Computed values

compound & case & theory & remark & ⁷¹Ga quadrupole coupling C_Q (eQV_zz/h) [MHz] \\
\hline
amorphous InGaZnO4 with a low mass density of 5.53 g cm⁻³ & Ga atom (bonded to 4 O; 3.04 Å from the defect) at an O vacancy (charge +2; the missing O was bonded to 1 Ga and 2 Zn; nearest metals Zn at 2.3 Å, Ga at 2.3 Å, Ga at 3.0 Å, Zn at 3.2 Å and Ga at 3.8 Å) & HSE06 on r2SCAN geometries & such values missed their lab check; a learned potential made the glass; includes a lasting rearrangement of the glass & -13.0 \\